First-principles data

According to r2SCAN+D4, a neutral Au-on-Ag antisite in Au3Ag3Al2 in P-62m (24-atom cell, from the pure elements) has a defect formation energy of 0.00 eV.